At the transition-state theory on HSE06-D3(BJ)//r²SCAN+rVV10 (no better than guessing on published processes) level, the initial uptake of Mo(C6H6)2 with no inhibitor on natively oxidised molybdenum (modelled by amorphous MoO3 with 4.1 OH per square nanometre) against amorphous SiO2 with 4.1 OH per square nanometre (precursor at 10 Pa) (remark: r2SCAN+rVV10 missed its lab check on sticking probabilities; first steps on ideal surfaces, not a film's selectivity; one patch of a glass that a learned potential made; the limits are for a further step that takes 1 s or no time; the slab has a lower form; this approach missed its lab check on selectivity; uptake on SiO2 may be too low; uptake on oxidised Mo may be too high) shows a lower-bound estimate of the decadic logarithm of the uptake-rate ratio of oxidised Mo to SiO2 at 150 °C of 6.0, a lower-bound estimate of the decadic logarithm of the uptake-rate ratio of oxidised Mo to SiO2 at 250 °C of 5.7, a lower-bound estimate of the decadic logarithm of the uptake-rate ratio of oxidised Mo to SiO2 at 350 °C of 5.5, an upper limit of log10 of the uptake rate on oxidized Mo over that on SiO2 at 150 °C of 8.5, an upper limit of log10 of the uptake rate on oxidized Mo over that on SiO2 at 250 °C of 10.4 and an upper limit of log10 of the uptake rate on oxidized Mo over that on SiO2 at 350 °C of 11.6.